formula & symmetry & system & method & remark & Bader charge of the Nb atom in charge state -1 [e] \\
\hline
Ga3AlP4 & P-43m & Nb on Ga's site, an ordered alloy & r2SCAN meta-GGA & this charge state isn't settled & 1.22 \\